SCAN gives Cd2 Hf1 O6 Zr1 (space group Fm-3m) (remark: doubtful: it includes the strain energy of another functional's geometry) a heat of formation of -2.49 eV/atom.